- CaSn2O3 [Pnma], N substituting for O (site 2 of 2), 8.33% N: PBEsol+D3(BJ) calculated largest spacing between adjacent energy levels near the Fermi level 1.053 eV, calculated energy of the lowest unoccupied state relative to the highest occupied state 0.147 eV
- RbGeBr$_{2}$I [P2$_{1}$/m], neutral I-on-Ge antisite defect (IGe), 30-site supercell: DFT (r2SCAN) calculated largest spacing between adjacent energy levels near the Fermi level 1.026 eV, calculated energy of the lowest unoccupied state relative to the highest occupied state 0.618 eV
- Cd$_{3}$Zn$_{2}$S$_{2}$Se$_{3}$ [Cm]: hybrid DFT (HSE06) calculated largest spacing between adjacent energy levels near the Fermi level 1.617 eV, calculated energy of the lowest unoccupied state relative to the highest occupied state 1.617 eV
- lithium barium orthophosphate (LiBaPO$_{4}$) [Cc], substitutional N on the O site (NO) (site 2 of 4), on 1 of 24 sublattice sites: DD-RSH-CAM (remark: doubtful) calculated largest spacing between adjacent energy levels near the Fermi level 5.452 eV